First-principles data

MACE-MPA-0 (machine-learned potential) predicts that Zn$_{2}$HfGeO$_{6}$ [R3] has a Debye temperature derived from elastic moduli of 513.0 K.

PET-OMAD-S (machine-learned potential) gives Cd3HgS4 [P-43m] a Debye temperature derived from elastic moduli of 197.1 K.

PBE+D3(BJ) predicts that Cu$_{2}$GaBSe$_{4}$ [I$\bar{4}$] has a Debye temperature derived from elastic moduli of 304.0 K.

PBE predicts that MgHf$_{2}$O$_{5}$ [Cmcm] has a Debye temperature derived from elastic moduli of 424.5 K.

PET-MAD-S 1.6 (machine-learned potential) predicts that RbKTiCl6 [F-43m] has a Debye temperature derived from elastic moduli of 189.4 K.

GFN1-xTB (tight binding) gives SnGe$_{3}$Si$_{8}$ [Cm] a Debye temperature derived from elastic moduli of 380.5 K.

PET-OMAD-S (machine-learned potential) predicts that La$_{4}$PN$_{3}$ [Pm$\bar{3}$m] has a Debye temperature derived from elastic moduli of 335.8 K.

MACE-MPA-0 (machine-learned potential) predicts that PdPt5Ga2 [I4/mmm] has a Debye temperature derived from elastic moduli of 260.6 K.